Computed values

tetragonal ZrVPb (No. 139) (lattice fixed to that of ZrVSb) was studied in SOGGA11, where its computed band gap equals 0.0 eV.
rhombohedral Na$_{2}$MgHgF$_{6}$ (No. 146) was studied in HSE, where its computed band gap equals 5.0 eV.
tetragonal BaRu$_{2}$Sb$_{2}$ (No. 139) was studied in PBEsol+SOC, where its computed band gap equals 0.0 eV.
rhombohedral InAlO$_{3}$ (No. 161) was studied in CAM-B3LYP+SOC, where its computed band gap equals 7.3 eV.
tetragonal Mg$_{5}$Au (No. 123) was studied in HSE, where its computed band gap equals 0.0 eV.
Within CAM-B3LYP+SOC, rhombohedral HgZn$_{3}$Se$_{2}$Te$_{2}$ (No. 160) ([1$\bar{1}$00] axis strained by +2%, remaining dimensions unchanged) is found to have a computed band gap of 2.4 eV.
Within HSE, tetragonal Ga$_{2}$BP$_{3}$ (No. 119) is found to have a computed band gap of 1.4 eV.
Within HSE, trigonal Y$_{2}$O$_{2}$Se (No. 164) ([11$\bar{2}$0] axis strained by -3%, remaining dimensions unchanged) is found to have a computed band gap of 3.1 eV.
orthorhombic CrP$_{4}$ (No. 71) was studied in PBEsol+SOC, where its computed band gap equals 0.0 eV.
Within rSCAN, tetragonal MgB$_{2}$C$_{2}$ (No. 140) is found to have a computed band gap of 1.2 eV.
orthorhombic AgAuC$_{2}$N$_{2}$S$_{2}$ (No. 31) was studied in DFT-LDA, where its computed band gap equals 1.3 eV.
Within DFT-LDA, Cu4Al (C2/m) is found to have a computed band gap of 0.0 eV.
PtPd3 (I4/mmm) was studied in HISS, where its computed band gap equals 0.0 eV.
cubic Ge$_{3}$P$_{4}$ (No. 227) was studied in GGA-PBEsol, where its computed band gap equals 0.0 eV.
Within GW (G₀W₀@HSE06), trigonal SrMg$_{2}$PAs (No. 156) is found to have a computed band gap of 2.4 eV.
Within DD-r²SCANH, monoclinic Sn$_{7}$GeAs$_{8}$Se$_{8}$ (No. 3) (pressurized to 3 GPa) is found to have a computed band gap of 1.6 eV.
hexagonal Zr$_{3}$Ag$_{2}$PdAl$_{3}$ (No. 189) was studied in HSEsol, where its computed band gap equals 0.0 eV.
Within HSE, cubic CoCu$_{4}$Sn (No. 216) (remark: not the ground state) is found to have a computed band gap of 0.0 eV.
Sn3C (P63mc) was studied in HSE, where its computed band gap equals 0.0 eV.
Sr2AlNbO6 (Fm-3m) (+1% biaxial strain in the (111) plane) was studied in HSE, where its computed band gap equals 4.5 eV.
ZnAlBO4 (I-4) (+1.6% biaxial strain in the (001) plane) was studied in HSE, where its computed band gap equals 5.9 eV.
Within HSE12, cubic PdAl$_{2}$ (No. 225) ([110]–[001] shear strain: +6.75%) is found to have a computed band gap of 0.0 eV.
Within PBEsol+DMFT, tetragonal Y$_{2}$HfNbSi$_{2}$ (No. 115) is found to have a computed band gap of 0.0 eV.
Within HSE, LuInGa2N4 (P3m1) is found to have a computed band gap of 1.9 eV.